Computed values

Q: What does HSE06 give for a vacancy of Ga next to a vacancy of N in wurtzite GaN (P63mc) (charge +2, spin 1, about Cs symmetry, nucleus: N with 4 Ga at 1.94 to 1.95 Å, 3.0 Å from the atom with the most spin, mean of 2 alike)?
A: The smallest-magnitude principal value of the ¹⁴N hyperfine tensor is 0.91 MHz, the ¹⁴N principal hyperfine coupling constant (middle by magnitude) is 0.92 MHz, the largest-magnitude principal value of the ¹⁴N hyperfine tensor is 4.04 MHz and the core polarisation term of the ¹⁴N isotropic HFCC is -0.98 MHz.

Q: What does HSE06 give for interstitial Ta in beta-Si<sub>3</sub>N<sub>4</sub> (charge -2, spin 1/2, about C1 symmetry, nucleus: N with 3 Si at 1.73 to 1.74 Å, 3.4 Å from the atom with the most spin) (remark: a lower, rearranged state exists)?
A: The smallest-magnitude principal value of the ¹⁴N hyperfine tensor is 2.38 MHz, the ¹⁴N principal hyperfine coupling constant (middle by magnitude) is 2.39 MHz, the largest-magnitude principal value of the ¹⁴N hyperfine tensor is 4.23 MHz and the core polarisation term of the ¹⁴N isotropic HFCC is -0.43 MHz.

Q: What does HSE06 give for Cu on Si's site in Si2N2O (Cmc21) (charge -1, spin 1, about C1 symmetry, nucleus: N with 2 Si at 1.69 Å and 1 Cu at 1.89 Å, 1.89 Å from the atom with the most spin)?
A: The smallest-magnitude principal value of the ¹⁴N hyperfine tensor is 14.1 MHz, the ¹⁴N principal hyperfine coupling constant (middle by magnitude) is 18.2 MHz, the largest-magnitude principal value of the ¹⁴N hyperfine tensor is 35.2 MHz and the core polarisation term of the ¹⁴N isotropic HFCC is -7.62 MHz.

Q: What does HSE06 give for the vacancy-N pair (V<sub>Zn</sub>–N<sub>O</sub>) in monoclinic InGaZnO<sub>4</sub> (P2/m) (Ga and Zn ordered in rows, charge -2, spin 1/2, on the O site with 2 Ga and 2 Zn at a mean 2.03 Å, about Cs symmetry, nucleus: N with 2 Ga at 1.90 Å and 1 Zn at 1.95 Å, part of the defect and with the most spin)?
A: The smallest-magnitude principal value of the ¹⁴N hyperfine tensor is -6.62 MHz, the ¹⁴N principal hyperfine coupling constant (middle by magnitude) is -6.64 MHz, the largest-magnitude principal value of the ¹⁴N hyperfine tensor is 118 MHz and the core polarisation term of the ¹⁴N isotropic HFCC is -42.6 MHz.

Q: What does HSE06 give for a Cl dopant on a N site in wurtzite AlN (P6<sub>3</sub>mc) (charge +1, spin 1/2, about Cs symmetry, nucleus: N with 4 Al at 1.85 to 1.90 Å, 3.21 Å from the atom with the most spin)?
A: The smallest-magnitude principal value of the ¹⁴N hyperfine tensor is 28.4 MHz, the ¹⁴N principal hyperfine coupling constant (middle by magnitude) is 28.6 MHz, the largest-magnitude principal value of the ¹⁴N hyperfine tensor is 35.5 MHz and the core polarisation term of the ¹⁴N isotropic HFCC is -1.67 MHz.

Q: What does HSE06 give for the vacancy-N pair (V<sub>C</sub>–N<sub>C</sub>) in zinc-blende SiC (3C polytype, charge 0, spin 1/2, about Cs symmetry, nucleus: N with 3 Si at 1.79 to 1.80 Å, part of the defect, 3.63 Å from the atom with the most spin)?
A: The smallest-magnitude principal value of the ¹⁴N hyperfine tensor is -2.50 MHz, the ¹⁴N principal hyperfine coupling constant (middle by magnitude) is -2.55 MHz, the largest-magnitude principal value of the ¹⁴N hyperfine tensor is -3.12 MHz and the core polarisation term of the ¹⁴N isotropic HFCC is 0.25 MHz.

Q: What does HSE06 give for a N dopant on an O site in tetragonal ZrSiO<sub>4</sub> (I4<sub>1</sub>/amd) (charge 0, spin 1/2, about Cs symmetry, nucleus: N with 1 Si at 1.71 Å and 2 Zr at 2.19 to 2.28 Å, part of the defect and with the most spin)?
A: The smallest-magnitude principal value of the ¹⁴N hyperfine tensor is -16.0 MHz, the ¹⁴N principal hyperfine coupling constant (middle by magnitude) is -17.6 MHz, the largest-magnitude principal value of the ¹⁴N hyperfine tensor is 98.4 MHz and the core polarisation term of the ¹⁴N isotropic HFCC is -38.4 MHz.

Task: estimate the HSE06 result for N on O's site next to N on O's site in alpha-quartz SiO2 (P3221) (charge -1, spin 1/2, about C1 symmetry, nucleus: N with 2 Si at 1.63 to 1.64 Å, part of the defect, 2.68 Å from the atom with the most spin) (remark: HSE06, which gave the structure, may spread the hole too far).
Answer: smallest-magnitude principal value of the ¹⁴N hyperfine tensor -10.3 MHz, ¹⁴N principal hyperfine coupling constant (middle by magnitude) -11.0 MHz, largest-magnitude principal value of the ¹⁴N hyperfine tensor 43.8 MHz and core polarisation term of the ¹⁴N isotropic HFCC -18.2 MHz

Q: What does HSE06 give for the H-H pair (H<sub>i</sub>–H<sub>i</sub>) in h-BN (at the measured lattice, charge -1, spin 1/2, about C2h symmetry, nucleus: N with 3 B at 1.44 to 1.45 Å, 3.49 Å from the atom with the most spin, mean of 2 alike) (remark: this charge is never the stable one)?
A: The smallest-magnitude principal value of the ¹⁴N hyperfine tensor is -0.09 MHz, the ¹⁴N principal hyperfine coupling constant (middle by magnitude) is -0.30 MHz, the largest-magnitude principal value of the ¹⁴N hyperfine tensor is 0.56 MHz and the core polarisation term of the ¹⁴N isotropic HFCC is -0.27 MHz.